Computed values

When the gas-phase dissociative ionization e⁻ + Hf(NH2)(NMe2)2 → Hf(NH2)(NMe2)⁺ + NMe2 + 2 e⁻ is calculated with PBE0-D3(BJ)//ωB97X-D3(BJ) (remark: not checked against measurements), the Eth (thermochemical, 0 K) is 9.67 eV.

We ran PBE0-D3(BJ)//ωB97X-D3(BJ) on the gas-phase dissociative ionization e⁻ + Hdmap → (CH3)2NCH2CHCH3 + OH⁺ + 2 e⁻ (parent molecule: 1-dimethylamino-2-propanol) and found that its Eth (thermochemical, 0 K) is 16.92 eV.

We ran CCSD(T)//ωB97X-D3(BJ) on the gas-phase dissociative electron attachment e⁻ + ZnH(OEt) → ZnH⁻ + OEt (remark: not checked against measurements; a structure keeps a stray imaginary mode) and found that its Eth (thermochemical, 0 K) is 3.08 eV.

We ran CCSD(T)//ωB97X-D3(BJ) on the gas-phase dissociative ionization e⁻ + H2 → H⁺ + H + 2 e⁻ (parent molecule: hydrogen) and found that its Eth (thermochemical, 0 K) is 18.03 eV.